When gadolinium replacing zirconium (GdZr) in tetragonal ZrO2 (P42/nmc, #137) is calculated with r2SCAN (remark: this charge state isn't settled), the Bader charge of the Gd atom in charge state +1 is 2.21 e.

We ran r2SCAN+rVV10 on the etch step (*Si)2(*SiF)GeF + F2(g) → (*Si)(*SiF)GeF2 + *SiF (F2 breaking the Ge-Si back bond) on Si0.5Ge0.5(100)-(2×1) slab with every dimer atom bonded to a single F (1.22 nm² cell, Ge site starting with one 1.74 Å bond to F and 2.40, 2.41 and 2.46 Å bonds to Si) (remark: one random arrangement of the alloy) and found that its ΔZPE of reaction (separated reactants → product) is 0.06 eV.

When the gas-phase reaction MoF6 → MoF5 + F is calculated with a collision-limit estimate on CCSD(T)//PBE0-D3(BJ) with Lindemann falloff (remark: not checked against measurements), the decadic logarithm of the maximum rate coefficient in s⁻¹ at 300 °C in 100 Pa of N2 is -13.2.

We ran RPBE ΔSCF on r2SCAN+rVV10 geometries on a Cl atom (in Cl3W; bonded to W, and to 2 Mo of the surface; Cl-W 2.44 Å, Cl-surface Mo 2.60 to 2.65 Å) of the adsorbed product of the step WCl4* → WCl3* + Cl* (earlier: WCl5 dissociates at its bond to Cl) on clean Mo(110) surface (0.89 nm⁻² coverage) (remark: not checked against measurements; the product may have lower forms) and found that its Cl 2p3/2 binding energy shift relative to Cl bonded to H in gas-phase HCl (work function of the adsorbate-free surface added) is -3.23 eV.